{"formula": "Nb5Mo4Al", "sg": "P4/mmm", "case": "neutral C interstitial, 40-atom cell", "xc": "DFT (r2SCAN)", "density of states within about 0.4 eV of the Fermi level [states/eV per atom]": 0.650}
{"formula": "Sc4PtPd2Zn", "sg": "R-3m", "case": "Hf substituting for Sc (14-fold site), 1 in 16", "xc": "DFT (r2SCAN)", "density of states within about 0.4 eV of the Fermi level [states/eV per atom]": 0.671}
{"formula": "Hf₃S₄Te₂", "sg": "No. 164", "case": "neutral Te-on-Hf antisite (3-fold site), 36-atom cell", "xc": "N12", "density of states within about 0.4 eV of the Fermi level [states/eV per atom]": 0.192}
{"formula": "Zr₄RuRh", "sg": "No. 123", "case": "(101) slab, 15.6 Å film", "xc": "DFT (r2SCAN)", "mean distance to the nearest neighbour [Å]": 2.742, "distance between the film's outermost nuclei [Å]": 14.67, "shortest distance between two atoms [Å]": 2.510}
{"formula": "LiRaAgAs₂", "sg": "No. 22", "xc": "DFT-PBEsol", "bulk modulus [GPa]": 54}
{"formula": "BaCaRu₃O₁₀", "sg": "No. 8", "xc": "GAM", "remark": "doubtful: it includes the strain energy of another functional's geometry", "energy of mixing from Ba2Ru3O10 and Ca2Ru3O10 in the C2/m structure [meV/atom]": -0.580}
{"formula": "ZnCd₂Hg₂Se₂Te₃", "sg": "No. 8", "xc": "DFT (r2SCAN)", "mean electron mass [electron masses]": 0.04}
{"formula": "B20 PtAl", "sg": "P213", "case": "Mg substituting for Al, 1 in 16", "xc": "HSE12s", "density of states within about 0.4 eV of the Fermi level [states/eV per atom]": 0.238}
{"formula": "YInSn", "sg": "No. 156", "case": "(112̄0) slab, 11.4 Å film", "xc": "DFT-PBEsol", "surface energy [J/m²]": 0.56}
{"formula": "FrGaP", "sg": "No. 71", "case": "Si at the P position, 25% Si", "xc": "DFT (r2SCAN)", "density of states within about 0.4 eV of the Fermi level [states/eV per atom]": 0.300}
{"formula": "FeIrGa", "sg": "P-62m", "case": "neutral Fe vacancy, 27-atom cell", "xc": "hybrid DFT (HSE06)", "density of states within about 0.4 eV of the Fermi level [states/eV per atom]": 0.261, "spin polarisation near the Fermi level [%]": 2.88, "net spin moment of the cell [μB]": 28.23, "largest spin moment on one atom [μB]": 3.491}
{"formula": "HfZr₃Zn₂In₅", "sg": "No. 6", "xc": "rVV10", "remark": "doubtful: it includes the strain energy of another functional's geometry", "energy of formation [eV per atom]": -0.21}
{"formula": "SrBi₂O₆", "sg": "No. 162", "case": "Se at the O position, 1 in 18", "xc": "DD-r²SCANH", "theoretical widest gap near the Fermi level [eV]": 2.298, "theoretical gap between filled and empty levels [eV]": 2.298, "experimental value": "undoped SrBi2O6 (PbSb2O6 type, P-31m): band gap = 1.93 eV"}
{"formula": "Hf2ZrTaS8", "sg": "P2/m", "case": "Nb substituting for Hf (site 1 of 2), 1 in 4", "xc": "OFR2", "remark": "doubtful: it includes the strain energy of another functional's geometry", "substitution energy [eV]": 2.00}
{"formula": "skutterudite RhP₃", "case": "neutral P-on-Rh antisite, 32-atom cell, Rh-rich", "xc": "MACE-MPA-0 (machine-learned potential)", "defect formation energy [eV]": 3.53}
{"formula": "Pd₈GaGe₂", "sg": "No. 71", "case": "(001) slab, 17.4 Å film", "xc": "DFT-PBEsol", "density of states within about 0.2 eV of the Fermi level [states/eV per atom]": 0.379}
{"formula": "1T-PtSe₂", "sg": "No. 164", "case": "Mg at the Pt position, 5.56% Mg", "xc": "rVV10", "remark": "doubtful: the average over energy may be far from the value at the Fermi level itself, and can even change the other way", "density of states within about 0.4 eV of the Fermi level [states/eV per atom]": 0.253}
{"formula": "La₂Zn₄GaAl₃", "sg": "No. 21", "xc": "DFT (r2SCAN)", "lattice constant a [Å]": 6.085, "lattice constant b [Å]": 6.120, "lattice constant c [Å]": 10.64}
{"formula": "Ta2Mo", "sg": "C2/m", "case": "(100) surface, 12.0 Å film", "xc": "DFT-PBEsol", "surface energy [J/m²]": 3.26}
{"formula": "In3GaP2As2", "sg": "Fmm2", "case": "neutral As-on-P antisite, 32-atom cell, from the pure elements", "xc": "DFT (r2SCAN)", "defect formation energy [eV]": 0.00}
{"formula": "MgScZr₂C", "sg": "No. 123", "case": "In at the Mg position, 1 in 8", "xc": "PET-OMat-S (machine-learned potential)", "substitution energy [eV]": -1.45}
{"formula": "cubic Laves phase NbCo₂", "case": "Mg at the Nb position, 1 in 8", "xc": "PET-OMat-S (machine-learned potential)", "substitution energy [eV]": 0.34}
{"formula": "Zn₄SSe₂Te", "sg": "No. 160", "case": "(112̄0) slab, 6.0 Å film", "xc": "DFT-PBEsol", "ionization potential [eV]": 5.59}
{"formula": "Sc₅Sb₄S", "sg": "No. 139", "case": "(110) slab, 5.7 Å film", "xc": "hybrid DFT (HSE06)", "density of states within about 0.2 eV of the Fermi level [states/eV per atom]": 0.335}